Se substituting for P (next to 2 Al and 2 In) in InGaAlP3 [Imm2] (1 in 15) was studied in PET-OMat-S (machine-learned potential), where its substitution energy equals -0.13 eV.

Within DFT (PBE), an indium-for-lead substitution (site 3 of 3) in monoclinic SnPb₅Se₆ [No. 10] (on 1 of 10 sublattice sites) is found to have a substitution energy of 0.54 eV.